First-principles data

crystal & symmetry & case & method & remark & result \\
\hline
Y$_{2}$AuZn$_{5}$ & P2$_{1}$/m, No. 11 & neutral Y-on-Au antisite (YAu), pure-element reservoirs, 32-atom supercell & BLYP & doubtful: it includes the strain energy of another functional's geometry & defect formation energy 3.02 eV \\
ordered In$_{0.4}$Ga$_{0.6}$P$_{0.4}$Sb$_{0.6}$ & Cm, No. 8 & - & PBEsol+D3(BJ) & doubtful: it includes the strain energy of another functional's geometry & energy of formation -0.09 eV/atom \\
YNiF5 & C2/c & (100) surface, 8.1 Å film & HSE & not the ground state & calculated band gap 5.54 eV \\
(001)-oriented HfB surface & Cmcm, No. 63 & film 11.2 angstroms in thickness & BEEF-vdW & - & work function 3.51 eV \\
ZrNi$_{2}$Si$_{2}$ & I4/mmm, No. 139 & substitutional Mo on the Zr site (MoZr), on 1 of 5 sublattice sites & HSE & - & density of states within about 0.4 eV of the Fermi level 0.366 states/eV per atom \\
(001)-oriented CmAs surface & Fm$\bar{3}$m, No. 225 & film 14.5 angstroms in thickness & r²SCAN & - & surface energy 0.74 J/m2 \\
Rh$_{2}$Pt$_{3}$ & I4/mmm, No. 139 & - & HSE & - & density of states within about 0.4 eV of the Fermi level 1.159 states/eV per atom \\
ordered Zr$_{0.5}$Ti$_{1.5}$C & P$\bar{3}$m1, No. 164 & neutral Ti vacancy (VTi), 36-atom supercell & r²SCAN & doubtful: the average over energy may be far from the value at the Fermi level itself, and can even change the other way & density of states within about 0.4 eV of the Fermi level 0.762 states/eV per atom \\
La4Zn3Ga & R-3m & (11-20) surface, 13.1 Å film & HSE & - & calculated band gap 0.00 eV \\
Ir$_{3}$Zn$_{7}$ & C2/m, No. 12 & - & r²SCAN & - & density of states within about 0.2 eV of the Fermi level 0.267 states/eV per atom \\
Zr$_{3}$Se$_{2}$ & I4/mmm, No. 139 & - & TASK & - & calculated band gap 0.00 eV \\
Ba5As2 & C2/c & (001) surface, 12.9 Å film & r²SCAN & - & mean distance to the nearest neighbour 3.254 Å; distance between the film's outermost nuclei 11.92 Å; shortest distance between two atoms 3.168 Å \\
ordered Ga$_{0.875}$Al$_{0.125}$Se$_{0.75}$S$_{0.25}$ & P3m1, No. 156 & substitutional Te on the S site (TeS) (next to 3 Ga), on 1 of 6 sublattice sites & optB88-vdW & - & calculated widest gap near the Fermi level 1.122 eV; calculated gap between filled and empty levels 1.122 eV \\
HfVGa & - & slab cut parallel to the (100) plane, approximately 9 Å thick, indexed in the unit cell of the ordered structure & GGA-PBEsol & - & lattice constant a 3.678 Å; lattice constant b 7.251 Å; mean distance to the nearest neighbour 2.585 Å; height between the outermost atoms 7.529 Å \\
(100)-oriented CaIr$_{2}$GaSi surface & P4/nmm, No. 129 & film 8.2 angstroms in thickness & LDA & - & calculated band gap 0.00 eV \\
Rh$_{2}$AuIn & P4/mmm, No. 123 & neutral Au vacancy (VAu), 32-atom supercell & mBEEF & - & density of states within about 0.4 eV of the Fermi level 0.856 states/eV per atom \\
perovskite CsCaH$_{3}$ & - & - & vdW-DF & - & volume 20.6 Å³/atom \\
Nb$_{3}$Au$_{2}$ & I4/mmm, No. 139 & substitutional Ti on the Nb site (TiNb) (next to 2 Au and 12 Nb), on 1 of 15 sublattice sites & MS2 & - & density of states within about 0.4 eV of the Fermi level 0.689 states/eV per atom \\
(001)-oriented NbV$_{2}$Ga$_{2}$ surface & C2/m, No. 12 & film 4.8 angstroms in thickness & vdW-DF-C09 & - & density of states within about 0.2 eV of the Fermi level 0.954 states/eV per atom; spin polarisation near the Fermi level 46.78 %; largest spin moment on one atom 2.233 μB \\
CsAgRuBr$_{6}$ & P312, No. 149 & - & HSE & doubtful: the cells may be in different spin or electronic states, so their differences needn't come from the stated change & largest spin moment on one atom 1.383 μB \\
Al3BN2P2 & P3m1 & neutral H interstitial, 32-atom cell & vdW-DF-cx & - & density of states within about 0.4 eV of the Fermi level 0.053 states/eV per atom \\
Sc2Te3 & Fddd & (100) surface, 4.1 Å film & mBEEF & - & ionization energy 5.50 eV \\
TiNi$_{5}$ & Cmmm, No. 65 & - & r²SCAN & - & density of states within about 0.2 eV of the Fermi level 1.012 states/eV per atom \\
Sc$_{2}$SnN & P6$_{3}$/mmc, No. 194 & - & r²SCAN & - & energy of formation -1.43 eV/atom \\
Sc5GeSe5 & P-1 & neutral Se vacancy (site 1 of 3), 33-atom cell & r2SCAN+rVV10 & - & density of states within about 0.4 eV of the Fermi level 0.384 states/eV per atom \\
CuAlSeTe & Cc & - & GGA-PBEsol & - & hole mass (harmonic mean over directions) 0.259 m_e; shear modulus (Hill average) 27.47 GPa; Young's modulus (Hill average) 72.21 GPa; Poisson's ratio (Hill average) 0.314; longitudinal speed of sound in a polycrystal 4.435 km/s \\
(001)-oriented HfIn$_{2}$ surface & I4$_{1}$/amd, No. 141 & film 13.4 angstroms in thickness & HSE & - & density of states within about 0.2 eV of the Fermi level 0.331 states/eV per atom \\
SrCaO2 & P4/mmm & neutral O vacancy (next to 4 Ca and 2 Sr), 32-atom cell, from the pure elements & MACE-MPA-0+D3(BJ) (machine-learned potential) & - & defect formation energy 6.34 eV \\
Mg2Pb3S4Se & R-3m & (11-20) surface, 8.0 Å film & PET-MAD-S 1.6 (machine-learned potential) & doubtful: the cells may differ in a second way, such as a distortion that only some of them made, so their differences needn't come from the stated change & surface energy 0.35 J/m2 \\
CaCu2O3 & Pmmn & Ge substituting for Cu, 1 in 16 & r²SCAN & - & density of states within about 0.4 eV of the Fermi level 0.291 states/eV per atom \\
Cu$_{2}$NiSnO$_{4}$ & P2/m, No. 10 & - & r²SCAN & - & calculated widest gap near the Fermi level 0.871 eV; calculated gap between filled and empty levels 0.871 eV \\
Au$_{3}$Ag$_{2}$In$_{2}$ & C2/m, No. 12 & - & GGA-PBEsol & - & volume 18.7 Å³/atom \\